Computed values

crystal; case; theory; quadrupole coupling eQVzz/h of ⁹¹Zr [MHz]; net spin on the atom (in its Voronoi cell) [electrons]
m-zirconia; N_O–Mg_Zr, charge +2, spin 1/2, on the O site with 3 Zr at a mean 2.09 Å, about C1 symmetry, nucleus: Zr with 6 O at 2.00 to 2.30 Å and 1 N at 2.63 Å, 2.63 Å from the atom with the most spin; PBEsol on HSE06 geometries; 54.1; 0.037